First-principles data

| compound | space group | system | theory | result |
|---|---|---|---|---|
| Ti5Ga2C3 | R-3m | neutral Ti-on-Ga antisite, 40-atom cell | DFT-LDA | average DOS within approximately ±0.4 eV of the Fermi level 0.432 states/eV per atom |
| Tl2SeI4 | I4/mmm | - | DFT-LDA | hole eff. mass (directional harmonic avg.) 0.841 m0 |
| (110) Co1 Ga1 Mo1 surface | F$\bar{4}$3m, cubic | 5.9-Å-thick slab | mBEEF | work function φ 4.44 eV |
| IrB3 | P63/mmc | neutral Ir vacancy, 32-atom cell | r²SCAN | average displacement of first-nearest-neighbor atoms away from the defect site -0.034 angstrom; max. displacement of host atoms 0.069 angstrom |
| As1 Sb1 U1 | P4/nmm, tetragonal | - | DFT-LDA | average DOS within approximately ±0.4 eV of the Fermi level 2.049 states/eV per atom; largest on-site spin moment 1.571 Bohr magnetons |
| (100) Br2 Cl4 Cs2 Hf1 surface | C2/m, monoclinic | 19.1-Å-thick slab | HISS+SOC | calculated smallest direct gap 5.560 eV |
| (100) ordered Ta$_{0.5}$Nb$_{2.5}$W surface | I4/mmm, tetragonal | 6.9-Å-thick slab | GGA-PBEsol | work function φ 4.70 eV |
| C2 N4 Nb5 W1 | Imm2, orthorhombic | neutral vacant niobium site (site 3 of 3), 24 atoms per supercell, pure elements as reference | PET-OMat-S (machine-learned potential) | E$_f$ 5.01 eV |